Simulation summary

Compound	Space group	System	Method	Remark	Principal ²⁹Si hyperfine value (smallest in size) [MHz]	Principal ²⁹Si hyperfine value (middle in size) [MHz]	Principal ²⁹Si hyperfine value (largest in size) [MHz]
diamond cubic Si	Fd-3m	B_{Si}–N_{Si}, charge -1, spin 1/2, about C3v symmetry, nucleus: Si with 1 B at 2.01 Å and 3 Si at 2.36 to 2.38 Å, 2.01 Å from the atom with the most spin, mean of 3 alike	HSE06	sensitive to the k-mesh; the isotropic part lacks core polarization	27.1	27.8	29.4
alpha-quartz SiO2	-	Ge_{Si}–O_{i}, charge -1, spin 1/2, about C1 symmetry, nucleus: Si with 4 O at 1.60 to 1.62 Å, 4.25 Å from the atom with the most spin	HSE06	the isotropic part lacks core polarization	1.86	2.06	2.14
Si2N2O	Cmc21	Al_{Si}–V_{N}, charge -1, spin 1/2, about C1 symmetry, nucleus: Si with 1 O at 1.63 Å and 3 N at 1.70 to 1.72 Å, 5.81 Å from the atom with the most spin	HSE06	the isotropic part lacks core polarization	-23.0	-23.2	-29.3
β-Si3N4	-	Pt_{Si} center, charge -3, spin 1/2, about C1 symmetry, nucleus: Si with 4 N at 1.70 to 1.76 Å, 2.84 Å from the atom with the most spin	HSE06	the isotropic part lacks core polarization	4.62	6.06	6.48
4H-SiC	-	B_{C}–B_{C}, 4H polytype, charge -1, spin 1/2, on the quasi-cubic site of C and the quasi-cubic site of C, about Cs symmetry, nucleus: Si with 2 C at 1.87 to 1.88 Å and 2 B at 1.96 Å, 1.96 Å from the atom with the most spin	HSE06	the isotropic part lacks core polarization	-21.9	53.5	56.2
zinc-blende Si0.5Ge0.5	-	V_{Ge} center, an ordered alloy, charge -3, spin 1/2, about C2v symmetry, nucleus: Si with 4 Ge at 2.41 to 2.46 Å, 4.39 Å from the atom with the most spin, mean of 2 alike	HSE06	a lower, rearranged state exists; the state is in doubt; the isotropic part lacks core polarization	-35.1	-36.2	-50.9